Computed values

Within hybrid DFT (HSE06), a S atom occupying an O lattice site (S$_{\mathrm{O}}$) in bixbyite indium sesquioxide (Ia$\bar{3}$, No. 206) (charge +3, spin 1/2, about C1 symmetry, nucleus: S with 1 O at 1.59 Å and 3 In at 2.51 to 2.63 Å, part of the defect and with the most spin) (remark: this charge is never the stable one; the isotropic part lacks core polarization) is found to have a ³³S HFC tensor principal component (smallest in magnitude) of -27.2 MHz, a ³³S principal hyperfine coupling constant of intermediate magnitude of -31.2 MHz and a largest-magnitude principal value of the ³³S hyperfine tensor of 129 MHz. An O atom (bonded to 1 Ga and 3 Zn; 3.20 Å from the defect) at an O vacancy (charge 0; the missing O was bonded to 1 In, 1 Ga and 2 Zn; nearest metals Ga at 1.5 Å, Zn at 1.5 Å, Zn at 2.3 Å, In at 2.7 Å and Ga at 3.4 Å) in amorphous phase of In-Ga-Zn-O with 1:3:2 cation stoichiometry was studied in DFT (r2SCAN) (remark: such values missed their lab check; a learned potential made the glass), where its ¹⁷O quadrupole coupling constant (C_Q) equals 2.62 MHz and its EFG asymmetry parameter η equals 0.55. Within PBE0-D3(BJ)/SMD//B3LYP-D4, the aqueous reaction HOOCCOOH + Ga(OH)2(OGa(OH)2(H2O))(H2O) → Ga(OH)2(OC(O)(C(O)(OH)))(H2O) + Ga(OH)3(H2O) (undissociated molecules at 1 mol/L in pure water, no explicit solvent) (remark: checked against only a few measurements) is found to have a ΔG of reaction (25 °C) of 15.8 kJ mol⁻¹. The reaction [C5H4N]* + Mo(PhEt)2 → [C5H4N]Mo(PhEt)* + PhEt (Mo(PhEt)2 = bis(ethylbenzene)molybdenum) at a full inhibitor layer of pyridine (bound by pyridine → C5H4N* + ½ H2; 4.5 per nm²) on bare TiN(100) (1.78 nm² cell) was studied in optB88-vdW//r²SCAN+rVV10 (remark: not checked against measurements; a structure isn't fully relaxed; from a constrained structure, not a true saddle), where its TS energy relative to separated reactants equals 5.19 eV. Within LAK on r²SCAN geometries, a Zn atom (bonded to 3 O; to 4 O without the defect; 1.76 Å from the defect) at an O vacancy (charge 0; the missing O was bonded to 1 In and 3 Zn; nearest metals In at 1.6 Å, Zn at 1.8 Å, Zn at 2.3 Å, Zn at 2.4 Å and Ga at 3.6 Å) in amorphous In-Ga-Zn oxide (In:Ga:Zn = 1:1:2) (remark: such values missed their lab check; a learned potential made the glass) is found to have a ⁶⁷Zn NMR quadrupolar coupling parameter C_Q of 32.7 MHz. Within ωB97M-V//ωB97X-D3(BJ), the unimolecular decomposition of the free PF$_2$Cl cation to Cl + PF$_2$⁺ (remark: not checked against measurements) is found to have a dissociation energy at 0 K of 1.78 eV. Within DD-r²SCAN, a defect pair of a Zr monovacancy and a Cl atom occupying an O lattice site (V$_{\mathrm{Zr}}$–Cl$_{\mathrm{O}}$) in monoclinic zirconium oxide (in its lowest form at each charge) (remark: not checked against measurements) is found to have a lowest principal value of the elastic dipole tensor for q = -3, E$_F$ = E$_{VBM}$ (positive = expansive) of 5.5 eV, a middle of the three eigenvalues of the elastic dipole P, charge state q = -3, Fermi level pinned at the VBM, P > 0 for expansion of 9.2 eV and a maximum eigenvalue of the elastic dipole tensor P$_{ij}$ for q = -3 and E$_F$ = E$_{VBM}$ (positive = expansive) of 20.5 eV. Heusler Pd$_2$ScAl (r2SCAN structure) was studied in DFT (r2SCAN) (remark: the lattice has imaginary phonons at 295 K in one or more functionals), where its ρ₀λ product (constant mean free path approximation) equals 9.61 ×10⁻¹⁶ Ω m². the wet-etch step in which H$_3$PO$_4$ in water breaks the Si-F bond of SiF$_3$-F (3 further explicit waters, etchant at 1 mol/L, associative path) was studied in LC-ωPBE-D3(BJ)/SMD//B3LYP-D4 (remark: this method missed its lab check), where its Δ‡G at 25 °C (greatest increase from the reactants or any preceding local minimum) equals 55.1 kJ mol⁻¹ and its common logarithm of the transition-state theory (TST) rate per bond per second in 1 molar etchant at 25 °C equals 3.1. Within DFT (r2SCAN), an isolated 0.43 nm thick (111) slab of Al1 Ir1 (Pm$\bar{3}$m, No. 221) (5 atomic layers, both faces Al-terminated, 300 K, current along [10-1]) (remark: not checked against measurements) is found to have a ballistic-limit G/W (chemical potential shift Δμ = -0.2 eV) of 5.14 G₀/nm, a ballistic-limit G/W (chemical potential shift Δμ = -0.1 eV) of 4.87 G₀/nm, a ballistic-limit G/W (chemical potential shift Δμ = +0.1 eV) of 3.08 G₀/nm and a ballistic-limit G/W (chemical potential shift Δμ = +0.2 eV) of 2.87 G₀/nm. Within r²SCAN + transition-state theory with r²SCAN vibrations, PdSi (Pnma) (0.2 at.% excess Pd) (remark: this method missed its lab check on diffusion in compounds; a lower path may exist) is found to have a local Arrhenius slope at 300 °C, as an activation energy, of the net-transport (not tracer) diffusivity of Pd in the b direction of 0.87 eV, a log10 D_Pd (cm²/s) at 100 °C, ∥ b, net transport, not tracer of -18.6, a log10 D_Pd (cm²/s) at 300 °C, ∥ b, net transport, not tracer of -14.5, a log10 D_Pd (cm²/s) at 400 °C, ∥ b, net transport, not tracer of -13.4, a D$_0$,b(Pd), net-transport diffusion coefficient, not tracer of 1e-07 cm²/s and a V$_a$ of D_Pd parallel to the b-axis (net-transport diffusivity, not tracer) of -0.95 atomic volumes. Within RPBE//PBE0-D3(BJ), the gas-phase reaction Al(N(CH3)2)2(dmap) → Al(CH3N(CH3)CH2CH(CH2)O)(N(CH3)2) + HN(CH3)2 (dmap: 1-dimethylamino-2-propoxide) (remark: not checked against measurements) is found to have a reaction enthalpy at 298 K of 147.6 kJ mol⁻¹. Within PBE0-D3(BJ)//ωB97X-D3(BJ), the gas-phase dissociation SiH2(OEt)2 → SiH2(OEt) + OEt (remark: not checked against measurements; a structure keeps a stray imaginary mode) is found to have a ΔE$_{diss}$(0 K) of 4.70 eV. an added Cu atom in a-La$_2$Hf$_2$O$_7$ (charge 0, mean over cells) was studied in DFT (r2SCAN) (remark: a learned potential made the glass; charge or spin leaves the guest in some cells), where its QTAIM charge of Cu at the start of migration equals 0.38 e, its total magnetic moment in the initial state of migration equals 1 Bohr magnetons, its NN distance of Cu (initial state, IS, of the migration path) equals 1.96 Å and its E$_{strain}$(IS) of the amorphous host, migration equals 1.19 eV. Within r²SCAN-D4//ωB97X-D3(BJ), the gas-phase dissociative electron attachment e⁻ + AlMe2(CH2Ph) → AlMe(CH2Ph)⁻ + CH3 (remark: not checked against measurements) is found to have a reaction threshold energy from thermochemistry at 0 K of 2.17 eV. Within ωB97M-V/SMD//B3LYP-D4 with 12 explicit outer waters, [Mn(H$_2$O)$_6$]²⁺ + C$_6$H$_4$N$_3$⁻ = [Mn(C$_6$H$_4$N$_3$)(H$_2$O)$_5$]⁺ + H$_2$O (aqueous) (ligand, in any protonation state: benzotriazole) (remark: this method missed its lab check; the method's mean absolute error on like measurements is 1.8 log units) is found to have a log K for binding at 25 °C of 1.6 and a standard-state reaction Gibbs free energy (25 °C) of -9.1 kJ mol⁻¹. adsorbed HfI$_4$ on alpha-cristobalite SiO$_2$(101), 4.9 single SiOH/nm² (coverage 0.61 per nm², intact) was studied in r²SCAN+rVV10, where its closest bonding distance of adsorbate Hf to surface O equals 2.28 Å, its shortest H···I hydrogen-bond distance (surface O-H donor) equals 2.81 Å and its largest Δd(Hf-I) on adsorption equals 0.123 Å. the gas-phase reaction MoOCl4 + Si(OH)(OSiH3)3 → Mo(OSi(OSiH3)3)(OH)Cl4 (second reactant: a molecular model of a lone silanol; surface modeled: silica) was studied in r²SCAN-D4//ωB97X-D3(BJ) (ωB97X-V for some structures) (remark: not checked against measurements), where its enthalpy of activation at 298 K (singlet pathway, from separated reactants) equals 65.1 kJ mol⁻¹. An O atom (bonded to 1 In and 2 Ga at 1.84 to 2.12 Å) in amorphous InGaZnO4 (cooled at 270 K/ps) (defect-free, quenched sample 4) was studied in LAK on r²SCAN geometries (remark: such values missed their lab check; a learned potential made the glass), where its ¹⁷O quadrupole coupling constant (C_Q) equals 4.70 MHz. the second transition state in the aqueous cleavage of the Hf-O bond of Hf(OH)3-OY(OH)2(H2O) (a cluster model of doped or mixed HfO2) by HF with H3O⁺ (3 further explicit waters, etchant at 1 mol/L, its parts already together, a path on which the metal first binds the new group; at this point: 2 H transfers) was studied in B3LYP-D4/C-PCM, where its Hf-O bond distance (bond to the leaving group) equals 2.491 Å and its imaginary frequency (absolute value) equals 556 cm^-1. GaN in the NaCl (B1) structure with 6.25% germanium on the metal sites and compensating metal vacancies on 2.08% of them (stress-free, one quasi-random Ga44Ge3N48 cell) was studied in r²SCAN+rVV10 (remark: not checked against measurements), where its lattice parameter a equals 4.207 Å. the conversion of [SiO$_2$(OH)$_2$]²⁻ and C$_6$H$_6$O to [SiO$_2$(C$_6$H$_5$O)(OH)]²⁻ and H$_2$O in the aqueous phase (ligand, in any protonation state: phenolate) was studied in r²SCAN-D4/SMD//B3LYP-D4 with no outer waters (remark: not checked against measurements, and ωB97M-V/SMD's mean absolute error on binding constants is 8.1 log units), where its log_10 K (25 °C) equals -0.9. the bond scission of adsorbed HCO that gives CH* and O* on ruthenium (10$\bar{1}$5) was studied in r²SCAN+rVV10//rev-vdW-DF2 (remark: the same calculation in rev-vdW-DF2 missed its lab check), where its forward barrier E$_a$,fwd, referenced to the adsorbed reactant equals 0.53 eV. A Zn atom (bonded to 4 O; 3.85 Å from the defect) at an O vacancy holding one H (charge -1; as H on metal; the missing O was bonded to 1 In and 3 Zn; nearest metals Zn at 1.9 Å, Zn at 2.0 Å, Zn at 2.1 Å, In at 2.1 Å and Zn at 3.0 Å) in amorphous oxide of In and Zn in the atomic ratio 1:3 was studied in DFT (r2SCAN) (remark: not checked against measurements; a learned potential made the glass; it may ionize in a larger cell; metals trap two of the electrons, and in HSE06 such forms are almost never as stable as charge +1; without the cell's charged background, about 0.2 eV higher per unit of positive charge; with the core hole its sign may differ), where its initial-state ΔBE(Zn 1s) vs. the Zn mean in the defect-free film equals 0.15 eV and its Zn 1s BE shift (initial state only, same atom, defective minus pristine) equals -0.04 eV.